Calculated properties

Formula & Symmetry & Case & Functional & Remark & Result \\
\hline
Sn2Ta2O7 & C2/m & - & DFT-LDA & - & harmonic average of the effective mass of holes over crystal directions 0.716 m_e \\
Al1 La1 O6 Sc1 Y1 & R3 & - & DFT-LDA & - & harmonic average of the effective mass of holes over crystal directions 1.798 m_e \\
Cs2Na2ZrSe4 & C222 & - & GAM & - & harmonic average of the effective mass of holes over crystal directions 1.535 m_e \\
Ca3 O6 Se1 & R-3 & - & r²SCAN & - & harmonic average of the effective mass of holes over crystal directions 2.324 m_e; Hill shear modulus 58.47 GPa; E_VRH 151.9 GPa; second-order elastic constant C11 231.8 GPa; second-order elastic constant C12 87.52 GPa \\
Sr2ZrO2Te2 & I4/mmm & - & DFT-LDA & - & harmonic average of the effective mass of holes over crystal directions 0.235 m_e; Hill shear modulus 48.31 GPa; E_VRH 117.0 GPa; second-order elastic constant C11 181.5 GPa; second-order elastic constant C12 80.08 GPa \\
S2 Si1 & I-42d & at 6 GPa & r²SCAN & - & harmonic average of the effective mass of holes over crystal directions 1.004 m_e \\
Cd2 In1 O6 Sb1 & R3 & - & GGA-PBEsol & - & harmonic average of the effective mass of holes over crystal directions 2.269 m_e; Hill shear modulus 63.48 GPa; E_VRH 167.6 GPa; second-order elastic constant C11 280.0 GPa; second-order elastic constant C12 144.3 GPa \\
O3 Sr1 Zn2 & Immm & - & HLE16 & - & harmonic average of the effective mass of holes over crystal directions 1.297 m_e \\
C6H10S2 & P21/c & +1.5% biaxial strain in the (001) plane, other dimensions held & r²SCAN+rVV10 & - & harmonic average of the effective mass of holes over crystal directions 1.609 m_e \\
C6H4ClAs3 & P-1 & - & DFT-LDA & doubtful & harmonic average of the effective mass of holes over crystal directions 0.628 m_e \\
S2 Se3 Te1 W3 & Cm & strained +6.75% in shear between [100] and [010] & GFN1-xTB (tight binding) & doubtful: it relaxed to a cell whose proportions differ from the given one's by over 8% & harmonic average of the effective mass of holes over crystal directions 0.546 m_e; E_strain 21.87 meV atom⁻¹; shear stress σ_s 5.745 GPa \\
C8H5ClN4 & P-1 & at 3 GPa & DFT-LDA & - & harmonic average of the effective mass of holes over crystal directions 2.091 m_e \\